Simulation summary

HSE gives tetragonal Al8NiSc2 [P4/mmm] (remark: without LO-TO splitting) a maximum zone-center phonon frequency (no LO-TO splitting) of 391 cm⁻¹.

GGA-PBEsol predicts that ZrNbF6 [Fm-3m] has a heat of formation of -2.95 eV atom⁻¹.

GGA-PBEsol predicts that NbPt [Pmma] has a heat of formation of -0.67 eV atom⁻¹.

HSE predicts that monoclinic ordered CdS0.25Se0.75 [Cm] has a computed minimum direct band gap of 1.625 eV.

GGA-PBEsol gives rhombohedral AcCsTeSe [R3m] (remark: without LO-TO splitting) a maximum zone-center phonon frequency (no LO-TO splitting) of 130 cm⁻¹.

PET-OMat-S (machine-learned potential) gives orthorhombic MnHg4Se2Te3 [Imm2] (remark: not the ground state) a volume per atom of 33.3 Å^3/atom.

r²SCAN gives cubic InPdZr6 [Pm-3] a heat of formation of -0.30 eV atom⁻¹.

HSE predicts that cubic ZnIrTaMg [F-43m] (remark: without LO-TO splitting) has a maximum zone-center phonon frequency (no LO-TO splitting) of 312 cm⁻¹.

rSCAN predicts that cubic Zn2ScHf [Fm-3m] (using the HfTiZn2 cell parameters) has a near-Fermi-level density of states (DOS, window half-width ≈ 0.2 eV) of 0.794 states/eV per atom and an average Fermi velocity of 2.719 10⁵ m/s.

HSE predicts that rhombohedral In2YNaBr6 [R3] (shear strain of +1.8% between the [0001] and [11-20] directions) has a computed energy band gap of 4.34 eV.

r²SCAN predicts that cubic Mo5Ta3 [Im-3m] has a near-Fermi-level density of states (DOS, window half-width ≈ 0.2 eV) of 0.483 states/eV per atom.

r²SCAN gives rhombohedral Sb6GaP3As4 [R3m] (using the In6GaP3As4 cell parameters) (remark: without LO-TO splitting) a maximum zone-center phonon frequency (no LO-TO splitting) of 240 cm⁻¹.